formula & space group & case & measured & theory & calculated minimum direct band gap [eV] \\
\hline
theta-alumina & - & (100)-oriented surface, t_film = 5.8 Å & bulk Al2O3 (α, R-3c): band gap 8.8 eV (300 K) & PBE0@PBE & 6.754 \\
K2PtH4 & I4/mmm & (100)-oriented surface, t_film = 14.2 Å & - & HSE06@PBE & 3.735 \\